4H-SiC (P63mc) with a substitutional Be concentration of 1.3×10²¹/cm³ (2.78% of Si lattice sites) (periodic array of neutral dopants, site beside 4 C (hexagonal), at the undoped r2SCAN lattice, site symmetry 3m, no spin-orbit coupling) was studied in TASK on r2SCAN geometries (remark: not checked against measurements; another form is close in energy, and other methods may prefer it), where its share of the conduction band edge on Be equals 0.2 % and its spin splitting of the conduction band edge (minority minus majority) equals 0.004 eV.